{"formula": "amorphous SiO2 with a surface OH density of 4.1 nm⁻²", "case": "etch step (*O)SiF3 + HF(g) + MeOH(g) → *OH + CH3OH(g) + SiF4(g) (HF breaking the last Si-O back bond, with MeOH as the proton's relay; once the site has reacted with 2 HF), scission of the 1.60 Å bond at the Si with starting bonds Si-F 1.56, 1.57, 1.57 Å and Si-O 1.60 Å, in-plane cell area 1.45 nm²", "xc": "HSE06-D3(BJ)//r2SCAN+rVV10", "remark": "r2SCAN+rVV10 missed its lab check on barriers; a higher saddle may lie on the way; a lower path may exist; one patch of a glass that a learned potential made; one site of one small amorphous model; the saddle covers only a later part of the step; the saddle covers only part of the step; the surface is metastable, as it has a lower form", "reverse barrier (from an intermediate) [eV]": 0.57}
{"formula": "arsenic dangling bond backed by one indium and two gallium atoms in the vicinity of the Al2O3/In0.5Ga0.5As(110) interface", "case": "1.0 Å into the In0.5Ga0.5As from interface 1, the upper (110) face of In0.5Ga0.5As against Al2O3, total charge 0, reaction: As• + H2O → As-OH + H", "xc": "HSE", "remark": "one path at one site in one model; the released atom ends up bonded, not free; an end point may not be fully relaxed; the climb out of an intermediate well exceeds this barrier; more than one step, with one saddle converged; not checked against measurements", "reverse barrier [eV]": 0.38}
{"formula": "O3≡Si• dangling bond near the SiO2/Si0.5Ge0.5(001) interface, with the Si0.5Ge0.5 pseudomorphically strained to Si", "case": "3.6 Å into the amorphous SiO2 from interface 2, total charge 0, reaction: Si-H + HCl → Si-Cl + H2", "xc": "r²SCAN", "remark": "one path at one site in one model; the products have a lower arrangement; not checked against measurements", "reverse barrier [eV]": 2.07, "reaction energy (final less initial state) [eV]": -0.50}
{"formula": "Ge(111), with one H on each top Ge atom", "case": "etch step (*Ge)Ge(OH)3 + H2O(g) → *GeH + Ge(OH)4(g) (H2O breaking the last Ge-Ge back bond; once the site has reacted with 2 H2O), 1.25 nm² cell", "xc": "HSE06-D3(BJ)//r2SCAN+rVV10 with a ωB97M-V cluster correction", "remark": "r2SCAN+rVV10 missed its lab check on barriers; may include the relief of strain in an etched pit", "reverse barrier (from the adsorbed products) [eV]": 1.76}
{"formula": "hydroxylated monoclinic ZrO2(-111), with 4.5 bridging OH per nm²", "case": "reaction O-H* + ZrCp(NMe2)3 → O-Zr(NMe2)3* + CpH (first ligand exchange), 1.33 nm² cell", "xc": "ωB97M-V//r2SCAN+rVV10", "remark": "r2SCAN+rVV10 missed its lab check on barriers; a higher saddle may lie on the way; the saddle covers only a later part of the step; the saddle covers only part of the step", "reverse barrier (from the adsorbed products) [eV]": 0.97}
{"formula": "non-crystalline Si3N4 with surface concentrations [NH2] = 4.3 nm⁻² and [NH] = 4.3 nm⁻²", "case": "etch step (*N)3SiF + HCl(g) → (*N)2SiClF + *NH (HCl breaking the Si-N back bond), Si site with initial bond lengths Si-F 1.61 Å and Si-N 1.74, 1.74, 1.75 Å, breaking the 1.74 Å bond, 1.16 nm² cell", "xc": "HSE06-D3(BJ)//r2SCAN+rVV10 with a CCSD(T) cluster correction", "remark": "r2SCAN+rVV10 missed its lab check on barriers; a higher saddle may lie on the way; its edge-sharing tetrahedra may be unusually reactive; one patch of a glass that a learned potential made; one site of one small amorphous model; the saddle covers only a later part of the step; the saddle covers only part of the step; the surface is metastable, as it has a lower form", "reverse barrier [eV]": 1.87}
{"formula": "(0001) surface of LaF3", "case": "ligand transfer F* + B(OCH3)3 → OCH3* + BF(OCH3)2, which hands OCH3 to a top La atom (originally bonded to 9 F), cell area 1.33 nm²", "xc": "RPBE//r2SCAN+rVV10", "remark": "r2SCAN+rVV10 missed its lab check on barriers; a higher saddle may lie on the way; a lower path may exist; the saddle covers only a later part of the step; the saddle covers only part of the step", "reverse barrier (from the adsorbed products) [eV]": 0.89}
{"formula": "H-terminated Si0.5Ge0.5(100)-(2×1) with one H per dimer atom", "case": "etch step (*Ge)SiH3 + *Ge-H → *Ge + *Ge + SiH4(g) (SiH4 leaving, with a neighbour's H; once the site has reacted with 2 H2), scission of the 2.39 Å bond at the Si with starting bonds Si-H 1.48, 1.48, 1.49 Å and Si-Ge 2.39 Å, in-plane cell area 1.22 nm²", "xc": "HSE06-D3(BJ)//r2SCAN+rVV10", "remark": "r2SCAN+rVV10 missed its lab check on barriers; may include the relief of strain in an etched pit; one random arrangement of the alloy", "reverse barrier (from the adsorbed products) [eV]": 0.64}
{"formula": "GaN(10-10) clean surface", "case": "reaction WF6 → WF5* + F* (dissociative adsorption), surface supercell of 0.99 nm²", "xc": "rev-vdW-DF2//r2SCAN+rVV10", "remark": "r2SCAN+rVV10 missed its lab check on barriers; a higher saddle may lie on the way; the saddle covers only a later part of the step; the saddle covers only part of the step", "reverse barrier [eV]": 0.09}
{"formula": "Si(100) 2×1 with both atoms of every dimer bearing one Cl", "case": "etch step Cl(g) → Cl (on its neighbour Si), with the surface's C-Si (the named bond) parted (the first reaction of Cl• near the C-Si dimer bond of (*Si)2(*SiCl)CCl; C in place of the reacting Si atom), cell area 1.18 nm²", "xc": "HSE06-D3(BJ)//r2SCAN+rVV10", "remark": "this method missed its lab check on barriers; another bond may react more easily; its electronic state is in doubt; semilocal DFT tends to lower or remove radicals' barriers; the etchant has already bound at the start; the saddle covers only part of the step; the saddle may be that of another motion", "reverse barrier [eV]": 2.10}
{"formula": "clean InN(0001)-(2×2) with In adatoms", "case": "reaction CH4(g) → CH3* + H* (dissociative adsorption; CH3 goes to the In rest atom and H to the In adatom) at an adatom and the nearest rest atom (bare In and bare In), surface supercell of 1.30 nm²", "xc": "r2SCAN+rVV10", "remark": "this method missed its lab check on barriers; its electronic state is in doubt; the path was followed in a higher electronic state", "reverse barrier [eV]": 1.78}
{"formula": "regular aluminum–oxygen bond near the interface of Al2O3 on germanium(001)", "case": "0.9 Å into the amorphous Al2O3 from interface 1, the upper (001) face of Ge against Al2O3, total charge 0, reaction: Al-O + HF → Al-F + H-O", "xc": "r²SCAN", "remark": "one path at one site in one model; a route with other bond changes is lower; the end is hardly a minimum; not checked against measurements", "reverse barrier [eV]": 0.01}
{"formula": "a Ge dangling bond (backed by two Si and one Ge) near the interface of SiO2 on relaxed Si0.25Ge0.75(001)", "case": "0.9 Å into the Si0.25Ge0.75 from interface 1, total charge 0, reaction: Ge-H → H in one of that atom's back bonds", "xc": "HSE", "remark": "one path at one site in one model; the products have a lower arrangement; this method missed its lab check", "reverse barrier [eV]": 0.25, "reaction energy (final less initial state) [eV]": 1.39}